{"compound": "Ti2TaGe6", "space_group": "C222", "method": "r2SCAN", "V/N [Å³/atom]": 15.8}
{"compound": "BaAgZn2", "space_group": "R-3m", "method": "PET-OMAD-S (machine-learned potential)", "shear modulus (VRH average) [GPa]": 13.50, "VRH-averaged elastic modulus E [GPa]": 36.48, "stiffness matrix element C11 [GPa]": 85.47, "stiffness matrix element C12 [GPa]": 43.99, "stiffness matrix element C13 [GPa]": 16.80, "stiffness matrix element C33 [GPa]": 58.47}
{"compound": "BaMg4La", "space_group": "F-43m", "method": "HSE06", "frequency of the lowest Γ-point optical mode (negative values denote imaginary frequencies) [cm-1]": 74.94}
{"compound": "AlBiS2", "space_group": "P2/c", "method": "optB86b-vdW", "computed bandgap [eV]": 0.00}
{"compound": "Rb2SF4Br2", "space_group": "I4/mmm", "method": "MS2", "computed E_g (direct) [eV]": 1.364}
{"compound": "IrSiGe", "space_group": "Pmn21", "method": "PET-OMat-S (machine-learned potential)", "remark": "without LO-TO splitting", "highest-frequency Γ mode without LO–TO splitting [cm-1]": 425}
{"compound": "TlAuI2", "space_group": "C2/m", "system": "-1% uniaxial strain along [001]", "method": "r2SCAN", "b-axis length [Å]": 6.189, "cell length c [Å]": 6.312, "crystallographic density D_x [g/cc]": 6.407, "mean nearest-neighbour (NN) spacing [Å]": 2.721, "shortest I nearest-neighbour distance [Å]": 2.576, "maximum first-shell bond length around iodine [Å]": 2.576}
{"compound": "CaAu2Se2", "space_group": "P-3m1", "method": "MACE-MPA-0 (machine-learned potential)", "bulk modulus K [GPa]": 40}
{"compound": "Mg2Cd3Se2Te3", "space_group": "Imm2", "system": "at 2 GPa", "method": "PBEsol+D3(BJ)", "V/N [Å³/atom]": 29.4}
{"compound": "SrAlO3", "space_group": "Pm-3m", "system": "+4.5% shear strain between [110] and [001]", "method": "CHGNet 0.3.0 (machine-learned potential)", "ΔE vs. the undeformed cell [meV atom⁻¹]": 3.476, "shearing stress (τ) [GPa]": 2.210}
{"compound": "Si2S", "space_group": "Cmcm", "system": "at 2 GPa", "method": "r2SCAN+rVV10", "frequency of the lowest Γ-point optical mode (negative values denote imaginary frequencies) [cm-1]": 74.53}
{"compound": "AuCd-type MoIr", "system": "-2% uniaxial strain along [001]", "method": "HSE06", "remark": "without LO-TO splitting", "highest-frequency Γ mode without LO–TO splitting [cm-1]": 241}
{"compound": "dicobalt nitride (Co2N)", "space_group": "Pnnm", "method": "PET-OMAD-S (machine-learned potential)", "frequency of the lowest Γ-point optical mode (negative values denote imaginary frequencies) [cm-1]": 118.5}
{"compound": "titanium disulfide (TiS2)", "space_group": "R-3m", "system": "on the lattice of HfS2", "method": "HSEsol", "computed E_g (direct) [eV]": 1.229}
{"compound": "RbFeF6", "space_group": "R-3m", "method": "vdW-DF2", "V/N [Å³/atom]": 15.8}
{"compound": "Cr3Si-type Ti3Pt", "method": "optB86b-vdW", "DOS near E_F (about ±0.4 eV) [states/eV per atom]": 1.250}